crystal & space group & experiment & functional & result \\
\hline
Tl$_2$Hf(BO$_3$)$_2$ & R$\bar{3}$m & - & r2SCAN+rVV10 & net magnetic moment 0.00 μB per atom \\
Ni$_2$TlAs$_2$ & I4/mmm & - & r2SCAN+rVV10 & formation energy -0.16 eV per atom \\
BaAgO2 & P4/mmm & - & DFT (r2SCAN) & volume 16.7 Å³ per atom \\
chalcopyrite CuAlSe2 & I-42d & density = 4.7 g/cm³ (chalcopyrite) & DFT (r2SCAN) & density 4.78 g/cm³; energy above competing phases -38 meV/atom; cohesive energy 3.90 eV/atom \\